crystal	space group	case	theory	result
ordered Cd$_{0.5}$Zn$_{0.5}$Te	P3m1	-3% uniaxial strain along [11-20], other dimensions held	MACE-MPA-0 (machine-learned potential)	total energy per atom referenced to zero strain 5.928 meV atom⁻¹; σ (uniaxial, tension positive) -1.950 GPa
ordered Si$_{0.5}$Ge$_{0.5}$	P$\bar{3}$m1	+2.4% biaxial strain in the (0001) plane, other dimensions held	GGA-PBEsol	total energy per atom referenced to zero strain 15.18 meV atom⁻¹; mean in-plane stress (negative in compression) 4.425 GPa